DFT results

According to hybrid DFT (HSE06), a defect pair of calcium on the gallium site and zinc on the gallium site (Ca(Ga)–Zn(Ga)) in GaN (charge -1, spin 1/2, about Cs symmetry, nucleus: Zn with 4 N at 2.00 to 2.03 Å, part of the defect, 2.03 Å from the atom with the most spin) (remark: the isotropic part lacks core polarization) has a smallest-magnitude principal value of the ⁶⁷Zn hyperfine tensor of -16.7 MHz, a middle ⁶⁷Zn A-tensor principal value (ordered by magnitude) of -24.7 MHz and a largest-magnitude principal value of the ⁶⁷Zn hyperfine tensor of -25.4 MHz.